We ran PBEsol on the solute element Si at the (111)-oriented free surface of Cu in Fm-3m, #225 (non-reconstructed (557) slab, (100)-type close-packed steps, terraces 12.4 Å across, Si_ad in a terrace hcp site, line density 1/(7.6 Å) parallel to the step) and found that its height relative to the unrelaxed terrace is 1.66 Å and its d_min(Si-Cu) is 2.27 Å.